First-principles data

Calculations on gas-phase dissociative attachment (e + Cr(PF3)2 → PF3 + Cr(PF3)⁻) with r²SCAN-D4//ωB97X-D3(BJ) (remark: not checked against measurements) yield a thermodynamic threshold energy at 0 K of -0.17 eV.
Calculations on a Ga atom (bonded to 4 O; 3.52 Å from the defect) at interstitial H (charge +1; as a hydroxyl; nearest metals Zn at 2.3 Å, Zn at 2.4 Å, Zn at 2.5 Å, Zn at 2.8 Å and Zn at 3.2 Å) in Ga-Zn-O in the amorphous phase (Ga:Zn at. ratio 1:1) with r²SCAN (remark: not checked against measurements; a learned potential made the glass; without the cell's charged background, about 0.2 eV higher per unit of positive charge; with the core hole its sign may differ) yield an initial-state gallium 1s core-electron binding energy minus its mean value in the film without defects of -0.10 eV and an initial-state chemical shift of the Ga 1s XPS binding energy from the same atom's defect-free value of 0.12 eV.
Calculations on gaseous Mo(allyl)2⁺ (quartet, cation of: bis(allyl)molybdenum) with PBE0-D3(BJ)//ωB97X-D3(BJ) yield a change in electronic energy from quartet to doublet of 0.24 eV.
Calculations on the reaction [CH3O3S]* + Ru(EtCp)2 → EtCp* + [CH3O3S]Ru(EtCp) (Ru(EtCp)2 = bis(ethylcyclopentadienyl)ruthenium) at a full inhibitor layer of methanesulfonic acid (bound by MeSO3H + OH* → CH3SO3* + H2O; 3.4 per nm²), less one molecule per cell, on a-SiO2 with a surface OH coverage of 4.1 per nm² (1.45 nm² cell, gas at 10 Pa) with transition-state theory on ωB97M-V//r²SCAN+rVV10 (remark: not checked against measurements; from a constrained structure, not a true saddle; one patch of a glass that a learned potential made; the constraint may raise the top; the slab has a lower form; with estimated vibrations) yield a lg(r_net / s⁻¹) per site, competing pathways excluded, T = 150 °C of -40.3, a lg(r_net / s⁻¹) per site, competing pathways excluded, T = 250 °C of -33.2 and a lg(r_net / s⁻¹) per site, competing pathways excluded, T = 350 °C of -28.4.
Calculations on Cu on Ta's site in amorphous Ta4N5 (mean over sites) with r²SCAN (remark: a learned potential made the glass) yield a Cu Bader charge of 0.43 e, a volume of the Bader basin of Cu of 12.5 Å³, a Cu magnetic moment of 0.0 μB and a distance from Cu to its nearest neighbor of 1.97 Å.
With PBEsol on HSE06 geometries, we obtain for an oxygen vacancy defect in sinoite (disilicon dinitride oxide) (charge +1, spin 1/2, about Cs symmetry, nucleus: N with 3 Si at 1.69 to 1.75 Å, 1.69 Å from the atom with the most spin, mean of 2 alike, the higher in isotropic coupling's size of 2 such) (remark: this charge is never the stable one) an isotropic ¹⁴N hfcc of 12.3 MHz, a ¹⁴N anisotropic hyperfine constant b (A∥ = a + 2b) of 2.77 MHz, a quadrupolar coupling constant C_Q for nitrogen-14 of -1.82 MHz and a Voronoi atomic spin population ρ of 0.056 electrons.
With r²SCAN on r²SCAN+rVV10 geometries, we obtain for a C atom (in C5O5W; bonded to O and W; one of 3 alike) of reacted W(CO)6 (split into C5O5W (on Co) and CO (on Co)) on bare Co(0001) slab (coverage 1.19 per nm²) (remark: other products may be lower) a Bader charge on C in the ground state of 0.84 e, a C Bader charge (core-hole state, incl. hole charge) of 0.18 e, an on-site spin magnetic moment μ_s of C (ground state, no core hole) of 0.01 μB, a local spin moment of C in the presence of the core hole of -0.18 μB, a ΔN_Bader of the adsorbate (core-hole state minus ground state, overestimates charge transfer) of 0.96 and a CLS_max − CLS_min for C 1s over like atoms (initial state) of 0.23 eV.
Calculations on the fourth transition state in the aqueous cleavage of the Si-N bond of Si(NH2)3-N(CH3)SiH3 (a cluster model of SiCN) by OH⁻ (3 further explicit waters, etchant at 1 mol/L, associative path; at this point: Si-N breaks and 2 H transfers) with B3LYP-D4/C-PCM yield a d(Si–N) for the bond to the leaving group of 2.178 Å and a magnitude of the imaginary frequency ν‡ of 686 cm^-1.